Mg6Sn5Bi (Immm) by r2SCAN => hyperbolic spectral bandwidth Δ(ħω) 0.00 eV, average interband ε₂ between 800 and 2500 nm 19
orthorhombic Ti-Mo-Pt compound Ti4Mo3Pt (No. 47) by r2SCAN => hyperbolic spectral bandwidth Δ(ħω) 0.00 eV, average interband ε₂ between 800 and 2500 nm 45